Calculated properties

Q: What does MACE-MPA-0 (machine-learned potential) give for IrMoSe₂Te₂ (space group P2/m, monoclinic)?
A: The G_H is 42.26 GPa and the aggregate Young's modulus Y (VRH) is 110.5 GPa.

Task: estimate the PET-OMAD-S (machine-learned potential) result for In₂Ag₉Au (space group Cmmm, orthorhombic).
Answer: G_H 31.35 GPa and aggregate Young's modulus Y (VRH) 85.70 GPa

Q: What does PET-OMat-S+D3(BJ) (machine-learned potential) give for A-type Sc₂O₃ (remark: doubtful: the cell is unstable against strain in DFT)?
A: The G_H is 38.64 GPa, the aggregate Young's modulus Y (VRH) is 108.1 GPa, the elastic constant C11 is 290.3 GPa, the elastic constant C12 is 167.2 GPa, the elastic constant C13 is 129.2 GPa and the elastic constant C33 is 207.8 GPa.
Experimentally, Sc2O3 (Ia-3) has a Young's modulus of 225 GPa (ceramic). Experimentally, Sc2O3 (cubic, Ia-3) has a shear modulus of 90 GPa (293 K).

Q: What does MACE-MPA-0 (machine-learned potential) give for Hf₄CNS₂ (space group P3̄1m, trigonal)?
A: The G_H is 101.2 GPa, the aggregate Young's modulus Y (VRH) is 253.8 GPa, the highest Γ-point phonon frequency of the simulation cell is 512.5 1/cm and the E − E(P3̄m1 ordering) is -11.41 meV/atom.